At the PET-MAD-S 1.6 (machine-learned potential) level, alpha-Sn (+2% biaxial strain in (111), no Poisson relaxation) shows an energy relative to the unstrained structure of 7.945 meV per atom and an average in-plane normal stress (+ tensile, − compressive) of 1.705 GPa.

At the DFT-HSE06 level, LaNiBi in F-43m (remark: without LO-TO splitting) shows a highest Γ-point phonon frequency of 141 cm⁻¹.

According to DFT-PBEsol, ZrHf2SeS5 in Cm has an enthalpy of formation of -1.49 eV per atom.

At the r2SCAN+rVV10 level, YZrPb in P4/nmm shows a near-Fermi-level density of states (DOS, window half-width ≈ 0.2 eV) of 0.640 states/eV per atom.